We ran BEEF-vdW on Zr₂V₃Al intermetallic in R-3m and found that its E_form is -0.1 eV/atom. We ran r2SCAN+rVV10 on Sn2CdO2Cl2 in C2/m and found that its E_form is -1.4 eV/atom. We ran r2SCAN on RbInSe in Cmcm and found that its B_0 is 25 GPa. When Zr₂Ga intermetallic in I4/mmm is calculated with N12, the DOS within ~0.2 eV of E_F is 0.939 states/eV per atom and the avg. Fermi velocity v_F is 3.450 10⁵ m/s.